First-principles data

## tetragonal Br3Mg2PbSb [P4/mmm]
PET-OMat-S (machine-learned potential) results
min. optical phonon freq. at Γ (imag. as negative): -118.7 1/cm

## Ag4PdNiSn2 [Pm]
SevenNet-0 (machine-learned potential) results
min. optical phonon freq. at Γ (imag. as negative): 51.01 1/cm

## triclinic H2O3Se [P1], under 4 GPa pressure
PBEsol+D3(BJ) results
cell volume per atom: 8.8 Å³ per atom

## orthorhombic GePbSSe [Pmc21]
LDA results
average electron effective mass: 0.22 m₀

## S2W, 2D slab
HSE06 results
calculated minimum vertical band gap: 2.523 eV

## trigonal AgBrIIn [P3m1]
PBE+D3(BJ) results
density: 4.417 g/cm³
average nearest-neighbour interatomic distance: 2.913 Å
a: 4.621 Å
c lattice constant: 26.19 Å
mean distance between the indium site and the 7 closest atoms: 3.823 Å

## rhombohedral HfO6Sc2Sn [R-3], under 3 GPa pressure
PBE results
remark: doubtful
average electron effective mass: 0.84 m₀

## rhombohedral Bi2S3 [R-3m], biaxial ε∥ = +0.75%, (0001) plane
PET-MAD-S 1.6+D3(BJ) (machine-learned potential) results
strain energy per atom: 0.866 meV per atom
⟨σ∥⟩ (tension positive): 0.710 GPa

## CoFePt3Ni3 [P-4m2]
PBE results
cell volume per atom: 13.0 Å³ per atom

## tetragonal FKN2W [P4/mmm]
r2SCAN results
cell volume per atom: 13.2 Å³ per atom

## cubic HgI [Fm-3m]
rSCAN results
average DOS within approximately ±0.2 eV of the Fermi level: 0.585 states/eV per atom
average band velocity magnitude at EF: 6.826 10⁵ m/s

## tetragonal Ba2O6SnZr [P4/mmm], biaxial ε∥ = +2.4%, (001) plane
PBE results
average electron effective mass: 0.30 m₀